First-principles data

DD-RSH-CAM predicts that Br_N in wurtzite InN has a nearest-neighbour distance dNN of Br (neighbour: In), charge +2 of 2.64 angstrom and a displacement of Br from the lattice site in charge state +2 of 0.13 angstrom.

HSE06 on r2SCAN+rVV10 geometries gives zinc blende AlN with Hf on 2.08% of the cation sites and C on 2.08% of the anion sites (stress-free, one quasi-random Al47HfCN47 cell) (remark: this method missed its lab check) a calculated bandgap energy (counting any defect levels) of 3.73 eV.

transition-state theory on RPBE with r2SCAN+rVV10's prefactor gives an isolated Co adatom at the B-type step (triangular microfacet) on Au(111) (remark: the same calculation in r2SCAN+rVV10 missed its lab check on barriers) a k_edge per path for hopping along the step foot (T = 25 °C) of 9.8e+07 s⁻¹, a k_edge per path for hopping along the step foot (T = 100 °C) of 7.6e+08 s⁻¹, a k_edge per path for hopping along the step foot (T = 250 °C) of 7.9e+09 s⁻¹ and a k_edge per path for hopping along the step foot (T = 400 °C) of 2.9e+10 s⁻¹.

HSE06 on r2SCAN geometries gives Zn2SnO4 (P4122) doped with 1.5×10^21 cm^-3 Ge on Sn sites (12.5% substitution) (periodic array of neutral dopants, at the undoped r2SCAN lattice, no spin-orbit coupling) (remark: not checked against measurements) a shift of the valence band maximum on doping, referenced to the host atomic cores of 0.015 eV, a remaining spectral weight at the top of the valence band of 98 %, a VBM weight on Ge of 0.0 %, a CBM energy of the doped crystal relative to the pristine CBM, after alignment at the host cores of -0.010 eV, a spectral weight retained by the conduction band edge of 100 % and a projection of the CBM state onto Ge of 2.9 %.

HSE gives Ag on Mg's site in MgO [Fm-3m] (charge 0, spin 1/2, about D4h symmetry, nucleus: Mg with 6 O at 2.08 to 2.10 Å, 4.22 Å from the atom with the most spin, mean of 2 alike) (remark: the isotropic part lacks core polarization) a principal value of A(²⁵Mg) with the lowest magnitude of -1.96 MHz, a principal value of A(²⁵Mg) with the second-largest magnitude of -1.96 MHz and a ²⁵Mg HFC principal component Aii (largest in magnitude) of -3.39 MHz.

B2GP-PLYP-D3(BJ)//ωB97X-D3(BJ) gives gaseous Co(CF3)(CO)3 (name: tricarbonyl(trifluoromethyl)cobalt) (remark: not checked against measurements; the double hybrid and the other functionals disagree; a ground state's spin is unsure) a vertical ionisation energy (VIE) of 9.20 eV.

HISS gives Mo_Si in 3C-SiC [#216] (net spin 0 μB at charge +2 and 1 μB at charge +1) a total mass-weighted distortion ΔQ (+2/+1) of 0.61 amu^½ Å and a largest shift in atomic position between the relaxed +2 and +1 charge states of 0.05 angstrom.

r2SCAN ΔSCF predicts that an O atom (neighbours Ga at 1.89 Å (which has 4 O), Zn at 2.01 Å (4 O), Zn at 2.15 Å (3 O), In at 2.21 Å (6 O); 2.66 Å from the defect) at interstitial H (charge -1; as H on metal; nearest metals Zn at 1.6 Å, Zn at 1.7 Å, In at 3.1 Å, In at 3.4 Å and Zn at 3.4 Å) in amorphous In-Ga-Zn oxide (In:Ga:Zn = 5:1:6) (remark: not checked against measurements; a learned potential made the glass; usually not the lowest form at this charge; includes a lasting rearrangement of the glass; without the cell's charged background, about 0.2 eV higher per unit of positive charge) has an O 1s BE shift vs. mean O BE of the defect-free film of 0.57 eV.

optB88-vdW//rev-vdW-DF2 predicts that the reaction SiH2I2* → SiH2I* + I* on Si-terminated MnP-type RhSi(011) (axes b < a < c) precovered with 4.4 PF3 per nm² (1.58 nm² cell) (remark: not checked against measurements) has a reaction energy E_rxn, non-interacting separate adsorbates of -0.19 eV.

r2SCAN+rVV10 gives m-phase HfO2 (P21/c) containing lanthanum at 9.38% and vanadium at 9.38% of all cations (stress-free, one quasi-random Hf26La3V3O64 cell) (remark: not checked against measurements) a minimum pseudocubic lattice parameter of 5.120 angstrom, an intermediate pseudo-cubic cell parameter of 5.179 angstrom and a longest cell edge in the pseudocubic setting of 5.349 angstrom.

HSE06 on r2SCAN geometries predicts that substitutional Ni on the Ga site at the Ga-core 90° Shockley partial in GaAs [#216] (Burgers vector 1/6⟨112⟩, line along ⟨110⟩, glide plane (111), core structure: glide set, with the double-period reconstruction, one defect per 16.0 Å of line) (remark: not checked against measurements) has a lowest-formation-energy charge state in the dislocation core, EF at midgap of 0.00 e, an equilibrium charge state q in the bulk for EF = E_VBM + Eg/2 of -1 e, a charge transition level ε(+2/0) at the dislocation core, relative to the bulk VBM of 0.59 eV, a (0/-1) transition level above the bulk valence band maximum for the defect in bulk material of 0.11 eV and a (-1/-2) transition level above the bulk valence band maximum for the defect in bulk material of 1.26 eV.

r²SCAN gives Ta4Pd3Te16 [#12] (r2SCAN structure, axes b < c < a) (remark: without dispersion, so weakly bound layers or chains may lie too far apart) a ρ0λ from the directionally averaged conductivity in the constant-mean-free-path approximation of 50.6 ×10⁻¹⁶ Ω m².

optB88-vdW//rev-vdW-DF2 gives the reaction HF* + O* → OH* + F* on Al/Cu-terminated θ-CuAl2(101) (remark: the same calculation in rev-vdW-DF2 missed its lab check) an ETS − EIS, with the reactants adsorbed separately as the initial state of 0.04 eV.

LAK on r2SCAN geometries predicts that an O atom (bonded to 3 Zn; to 4 Zn without the defect; 2.67 Å from the defect) at an O vacancy holding one H (charge +1; as H on metal; the missing O was bonded to 4 Zn; nearest metals Zn at 1.9 Å, Zn at 2.0 Å, Zn at 2.0 Å, Zn at 2.4 Å and Zn at 3.1 Å) in amorphous Ga-Zn oxide (Ga:Zn = 1:5) (remark: such values missed their lab check; a learned potential made the glass) has a nuclear quadrupole coupling constant C_Q of ¹⁷O of 2.71 MHz.

r²SCAN gives B on Si's site next to O on N's site in β-Si3N4 [P63/m] (on the N site with 3 Si neighbours at a mean 1.74 Å, net spin 1 μB at charge -1 and 0 μB at charge -2, in a metastable form at charge -2) (remark: one charge is never the lowest (negative U); the pair isn't bound at some charges; such values missed their lab check) a 0 K emission peak width (FWHM) for capture of a VBM hole by the -2 charge state of 0.82 eV.

r²SCAN predicts that a Zn atom (bonded to 5 O; 3.07 Å from the defect) at interstitial H (charge +1; as a hydroxyl; nearest metals Zn at 2.4 Å, Zn at 2.5 Å, Zn at 2.5 Å, In at 2.6 Å and In at 2.7 Å) in amorphous In-Ga-Zn oxide (In:Ga:Zn = 5:1:3) (remark: such values missed their lab check; a learned potential made the glass; the structure isn't a minimum in HSE06; includes a lasting rearrangement of the glass) has a nuclear quadrupole coupling constant C_Q of ⁶⁷Zn of 13.7 MHz and an EFG asymmetry parameter η of 0.58.

r2SCAN+rVV10 predicts that the reaction O-AlMeCl* + H2O → O-AlCl(OH)* + CH4 (co-reactant's ligand exchange; following O-H* + AlMe2Cl → O-AlMeCl* + CH4; the grafted Al is bonded to two O and one OH of the surface) on hydroxylated monoclinic HfO2(001), with 7.6 bridging OH per nm² (1.06 nm² cell) (remark: this method missed its lab check on barriers; the barrier may be largely the molecule's release from another site) has a transition-state energy above the adsorbed reactants of 1.06 eV, a transition-state energy relative to the separated reactants of -0.10 eV and a back-reaction barrier from the surface-bound products of 1.79 eV.

r2SCAN with HSE06 band edges gives Rh_Al in ordered Ga0.25Al0.75P [#215] (an ordered alloy, in the growth that favours it most, with chemical potentials relative to the elements of -1.3 eV for Rh and -1.03 eV for Al) (remark: not checked against measurements) an energy of formation for net charge +2 with the electron chemical potential at the VBM of 1.48 eV, an energy of formation for net charge +1 with the electron chemical potential at the VBM of 1.80 eV, an energy of formation for net charge 0 with the electron chemical potential at the VBM of 2.72 eV, an energy of formation for net charge -1 with the electron chemical potential at the VBM of 4.08 eV, an energy of formation for net charge -2 with the electron chemical potential at the VBM of 6.41 eV and a defect formation energy E^f for a mid-gap Fermi level of 2.72 eV.

PBEsol on HSE06 geometries predicts that La_Hf in zircon-type HfSiO4 (charge 0, spin 1/2, about C1 symmetry, nucleus: Hf with 8 O at 2.03 to 2.30 Å, 2.09 Å from the atom with the most spin) (remark: the defect's images may have set the spin's place; the isotropic part lacks core polarization) has an A_iso(¹⁷⁷Hf) of -12.2 MHz and a ¹⁷⁷Hf anisotropic hyperfine parameter b (A∥ = a + 2b) of -0.42 MHz.

DD-RSH-CAM predicts that Fe_i in ordered Hf0.5Zr0.5O2 [#4] (an ordered alloy) (remark: a lower state may be missing; less sure for a partly filled d or f shell; this method missed its lab check) has a charge-state transition level (4+/3+) referenced to the VBM of 0.60 eV, a charge-state transition level (4+/3+) under the CBM of 6.13 eV, a charge-state transition level (3+/2+) referenced to the VBM of 3.24 eV, a charge-state transition level (3+/2+) under the CBM of 3.48 eV, a charge-state transition level (2+/+) referenced to the VBM of 4.70 eV and a charge-state transition level (2+/+) under the CBM of 2.02 eV.

RPBE ΔSCF on r2SCAN+rVV10 geometries gives a surface Ta atom (bonded to 10 Ta, and to B of the adsorbate; level with the adsorbate-free surface's top heavy atom) beside the adsorbed product of the step BH3 → BH2* + H* on bare Ta(110) (coverage 0.81 per nm²) (remark: its lab check passed, but had no case like this; the product may have lower forms) a Ta 4f7/2 BE (vs. EF, one-point calibration to experiment) of 22.00 eV and a XPS chemical shift of Ta 4f7/2 from the substrate component of 0.44 eV.

GGA-PBEsol predicts that an ordered alloy with In on 1 of 16 Ge sites in Ge [Fd-3m] (neutral Ge15In cell of symmetry F-43m, in shear on (111) along [11-2], other stresses relaxed) has a true shear stress at a shear strain of 21% of 4.12 GPa, a true shear stress at a shear strain of 24.5% of 4.13 GPa and a true shear stress at a shear strain of 28% of 3.98 GPa.

RPBE predicts that an ordered alloy with Mn on 1 of 8 In sites in InP [F-43m] (neutral In7MnP8 cell of symmetry F-43m) has a mean lattice parameter ⟨a⟩ (host-cell basis) of 5.956 angstrom.

DD-RSH-CAM gives Au_Ga in ordered Ga0.125Al0.875N [#8] (an ordered alloy) a nearest-neighbour distance dNN of Au (neighbour: N), charge +4 of 2.04 angstrom, a displacement of Au from the lattice site in charge state +4 of 0.65 angstrom, a nearest-neighbour distance dNN of Au (neighbour: N), charge +1 of 2.13 angstrom, a displacement of Au from the lattice site in charge state +1 of 0.01 angstrom, a nearest-neighbour distance dNN of Au (neighbour: N), charge 0 of 2.13 angstrom and a displacement of Au from the lattice site in charge state 0 of 0.11 angstrom.

r²SCAN gives Si_V in V2N [#162] a q_Bader(Si) of 0.54 e, a Si site moment, m(Si) of 0 Bohr magnetons, a relaxation volume of -0.3 Å^3, a minimum Si-N distance of 2.05 angstrom and a minimum Si-V distance of 2.62 angstrom.

r²SCAN gives the recoil ejection of GaCl from the surface of initially bare amorphous InGaZnO4, then modified (added HCl: 6.0 per nm²) (kick along the outward normal to the group GaCl as a whole with ligands that it shared with its neighbours, which has 4 Ga-O and 1 Cl-Zn bonds to the surface and whose Ga lies 3.52 Å below the highest atom, 1.16 nm² cell at 0 K) (remark: a learned potential made the glass) an average net atomic charge (Bader) per Zn atom bonded to it before the recoil is applied of 1.19 e.

rev-vdW-DF2 on r2SCAN+rVV10 geometries gives one N2 molecule in amorphous WO3 (remark: not checked against measurements; a learned potential made the glass; its cells are open ones, with large voids; in some cells the gas only turns or shifts at the saddle, or a lower path may be missing, or the top is approximate, as no saddle converged, or what the saddle joins is unconfirmed, or the barrier is only a lower bound for its path) an activation energy for permeation, from the gas phase to the top of the easiest path through the glass (median of 3 cells) of -0.13 eV.

optB88-vdW//rev-vdW-DF2 predicts that HCHO(ads) → CH2(ads) + O(ads) on Ru(0001) with 0.6 nm⁻² of preadsorbed para-cymene (1.59 nm² cell, cymene: p-cymene) (remark: the same calculation in rev-vdW-DF2 missed its lab check on clean surfaces' barriers; the clean surface's cell may differ in width) has a coverage-induced shift of the transition-state energy from its clean-surface value, both relative to the gas phase of 0.02 eV.

transition-state theory on HSE06-D3(BJ)//r2SCAN+rVV10 predicts that the reaction P(SiH3)3(g) + Cl* → P(SiH3)2* + SiH3Cl(g) (exchange with a surface group; the two bonds swap partners) at a surface Si atom on Cl-passivated Si(001)-2×1 (2.36 nm² cell) (remark: not checked against measurements) has a log10 surface reaction rate constant (s⁻¹, from the adsorbed state, 800 °C) of 3.8 and a log10 surface reaction rate constant (s⁻¹, from the adsorbed state, 1000 °C) of 4.7.

HSE06+D3(BJ) predicts that an F-substituted O dangling bond (one Al back bond) near the amorphous Al2O3/monolayer WSe2 interface (1.2 Å into the amorphous Al2O3 from interface 2) (remark: one site in one model) has a spin-only total magnetic moment of the supercell, charge state 0 of 0.00 Bohr magnetons, a distance from the F atom to its nearest bonded neighbor, Al, in the 0 charge state of 1.756 angstrom and an IAO partial charge on F (charge state 0) of -0.59 e.

r²SCAN gives ZrO2:N in the monoclinic P21/c phase, N on 3.12% of the anion sublattice, compensating V_O on 1.56% of sites (clamped to the polar phase's (001) plane at +2% biaxial strain, in its own lowest orientation, Zr32O61N2 cell) (remark: not checked against measurements) a relative energy (polar Pca2_1 film = 0) of -88.1 meV per formula unit.

r2SCAN on r2SCAN+rVV10 geometries predicts that the reaction Si-O + NH3 → Si-NH2 + H-O of one molecule with one Si-O bond in a-SiOₓ (x = 1.5, Si44O66 model) (at one 1.63 Å bond picked for a low transition state, with the attacked Si bonded to 3 O and 1 Si, and the leaving O to 2 Si at an angle of 157° to the bond) (remark: barely checked against measurements; the glass is a bond-switching model; probably about 0.2 eV too low, to judge by coupled cluster on molecules; the highest of 2 saddles; a higher saddle may lie on the way) has a TS energy (relative to the isolated molecule and bare glass) of 1.10 eV and an activation energy Ea from the lowest-energy pre-reaction state at the bond of 1.24 eV.